Calculated properties

We ran AM05 on a (11-20) slab of Cd4ZnSe2Te3 (R3m, #160) (6.6 Å film) and found that its CBM depth below vacuum is 3.71 eV. When a (100) slab of RbCl2 (I4/mmm, #139) (6.7 Å film) is calculated with hybrid DFT (HSE06), the CBM depth below vacuum is 2.93 eV. When the (11-20) surface of Sc2SiS (R-3m) (3.7 Å film) is calculated with DFT-PBEsol, the CBM depth below vacuum is 4.09 eV. When the (110) surface of SrCO3 (Ama2) (5.4 Å film) is calculated with DFT (LDA), the CBM depth below vacuum is 1.84 eV. When a sheet of Sb6S3Se2Te4 (Cm) (2 layers) is calculated with PBEsol+D3(BJ) (remark: doubtful), the CBM depth below vacuum is 4.32 eV. When a slab cut parallel to the (110) plane of CdSiSb2 (about 9 Å thick (on the ordered crystal's own axes), with Bi for the outermost Sb) is calculated with hybrid DFT (HSE06), the CBM depth below vacuum is 4.08 eV. We ran optPBE-vdW on a (10-11) slab of MgZn2N2 (P-3m1, #164) (7.7 Å film) and found that its CBM depth below vacuum is 3.79 eV. When the (100) surface of Ba2InO3F (P4/nmm) (4.2 Å film) is calculated with sX-LDA, the CBM depth below vacuum is 2.51 eV.